| Formula | Space group | Case | Theory | V/N [A^3/atom] |
|---|---|---|---|---|
| LaBiV2O8 | I-4m2 | - | DFT (PBE) | 15 |
| Mn₂SbPb | P-6m2 | - | DFT (PBE) | 21 |
| Ni₂PtPd | C2/m | -1% biaxial strain in the (001) plane | DFT (PBEsol) | 13 |
| ordered WS₁.₅Te₀.₅ | Pmc2₁ | -1.2% uniaxial strain along [100] | PBE+D3(BJ) | 19 |